First-principles data

IrLaI in P$\bar{3}$m1, No. 164 / r²SCAN+rVV10 / electronic DOS at the Fermi energy: 0.23 per eV per atom
La2Sc2O in P4/mmm / r2SCAN meta-GGA / electronic DOS at the Fermi energy: 0.65 per eV per atom
RhPt3Al in Cmcm / r2SCAN meta-GGA / electronic DOS at the Fermi energy: 0.80 per eV per atom
skutterudite Os$_4$NdSb$_{12}$ / r2SCAN meta-GGA / electronic DOS at the Fermi energy: 0.59 per eV per atom
InIrZr in Pnma, No. 62 / r2SCAN meta-GGA / electronic DOS at the Fermi energy: 0.48 per eV per atom
Mg5In2Si2 in Cmce / r2SCAN meta-GGA / electronic DOS at the Fermi energy: 0.27 per eV per atom
Ir$_3$Mo$_2$Mg in P4/mmm, No. 123 / r2SCAN meta-GGA / electronic DOS at the Fermi energy: 0.59 per eV per atom
Zn$_9$Au$_2$Y$_3$ in Immm, No. 71 / r2SCAN meta-GGA / electronic DOS at the Fermi energy: 0.38 per eV per atom
CaSi in Pnma, No. 62 / r2SCAN meta-GGA / electronic DOS at the Fermi energy: 0.33 per eV per atom
Ga$_2$Au$_5$Ge$_2$ in C2/m, No. 12 / r2SCAN meta-GGA / electronic DOS at the Fermi energy: 0.37 per eV per atom
Zn$_5$AgPt$_4$ in P4/mmm, No. 123 / r2SCAN meta-GGA / electronic DOS at the Fermi energy: 0.22 per eV per atom
Ru$_2$MgY$_2$ in P4/mbm, No. 127 / r2SCAN meta-GGA / electronic DOS at the Fermi energy: 0.71 per eV per atom
Ta$_4$BTe$_8$ in Pbam, No. 55 / r²SCAN+rVV10 / electronic DOS at the Fermi energy: 0.25 per eV per atom
CoFeHfSc in P4mm, No. 99 / r2SCAN meta-GGA / electronic DOS at the Fermi energy: 0.24 per eV per atom
Y2Ni3Rh in R-3m / r2SCAN meta-GGA / electronic DOS at the Fermi energy: 0.98 per eV per atom
HfPdZnIn in F-43m / r2SCAN meta-GGA / electronic DOS at the Fermi energy: 0.33 per eV per atom
MoEu$_2$CaO$_6$ in P2$_1$/c, No. 14 / r2SCAN meta-GGA / electronic DOS at the Fermi energy: 0.40 per eV per atom
Sn$_2$La in Cmmm, No. 65 / r2SCAN meta-GGA / electronic DOS at the Fermi energy: 0.44 per eV per atom
HfCu6Zn6 in Immm / r2SCAN meta-GGA / electronic DOS at the Fermi energy: 0.43 per eV per atom
Ca8PdPt2 in Cm / r2SCAN meta-GGA / electronic DOS at the Fermi energy: 0.43 per eV per atom
RhNiFe in I4mm, No. 107 / r2SCAN meta-GGA / electronic DOS at the Fermi energy: 1.00 per eV per atom
Sn$_2$Nb$_4$CN in P$\bar{3}$m1, No. 164 / r2SCAN meta-GGA / electronic DOS at the Fermi energy: 0.42 per eV per atom
Nb2PdSe6 in C2/m / r²SCAN+rVV10 / electronic DOS at the Fermi energy: 0.17 per eV per atom
Ba5Au2 in C2/c / r2SCAN meta-GGA / electronic DOS at the Fermi energy: 1.03 per eV per atom